Computed values

GGA-PBEsol gives a (11-20)-oriented surface of rhombohedral ZnZrO3 (space group #161) (10.6 Å film) a mean distance to the nearest neighbour of 1.966 Å, a distance between the film's outermost nuclei of 10.06 Å and a shortest distance between two atoms of 1.831 Å.

DFT-LDA gives the B_{C} defect in orthorhombic W2C (1 in 8) (remark: doubtful: it includes the strain energy of another functional's geometry) a substitution energy of -0.24 eV.

HSE predicts that a 2D sheet of HfS2 has a calculated widest gap near the Fermi level of 1.998 eV and a calculated gap between filled and empty levels of 1.998 eV.

vdW-DF-cx predicts that the Vac_{W}^{0} defect in orthorhombic CsNbWO6 (space group #74) (36-atom cell, from the pure elements) (remark: doubtful: it includes the strain energy of another functional's geometry) has a defect formation energy of 18.41 eV.

SevenNet-l3i5 (machine-learned potential) gives tetragonal HfZr2CN2 (space group #107) a bulk modulus of 251 GPa.

vdW-DF predicts that the Vac_{Cu}^{0} defect (site 1 of 2) in monoclinic Cu2InAlO4 (space group #10) (32-atom cell, from the pure elements) has a defect formation energy of 1.05 eV.

GGA-PBEsol gives TaNbC2 (space group P-6m2) an energy of formation of -0.23 eV/atom.

GGA-PBE gives the (11-20) surface of hcp Ni (space group P63/mmc) (6.2 Å film) a spin polarisation near the Fermi level of -80.16 % and a largest spin moment on one atom of 0.737 μB.